DFT-PBEsol run on CsCl-type MoTa finished: DOS within ~0.4 eV of E_F = 0.657 states/eV per atom, arithmetic mean of the Voigt and Reuss shear moduli = 89.02 GPa, Young's modulus (Voigt–Reuss–Hill average) = 238.6 GPa, frequency of the highest optical mode at Γ in the computed cell = 229.5 1/cm, enthalpy of mixing ΔH_mix with respect to pure Im-3m molybdenum and Im-3m tantalum = -191.4 meV atom⁻¹, ν_H = 0.340
DFT-PBEsol run on Rh3AlBe2 (P-3m1) finished: DOS within ~0.4 eV of E_F = 0.391 states/eV per atom, arithmetic mean of the Voigt and Reuss shear moduli = 116.1 GPa, Young's modulus (Voigt–Reuss–Hill average) = 296.3 GPa, frequency of the highest optical mode at Γ in the computed cell = 410.2 1/cm, mixing energy relative to BeRh and AlRh in the Pm-3m structure = -3.620 meV atom⁻¹, ν_H = 0.276
revPBE run on RuRhAl2 (P4/mmm), 2 + 2 superlattice finished: DOS within ~0.4 eV of E_F = 0.434 states/eV per atom
PBE+SOC run on AlTa (P4/mmm) finished: DOS within ~0.4 eV of E_F = 0.412 states/eV per atom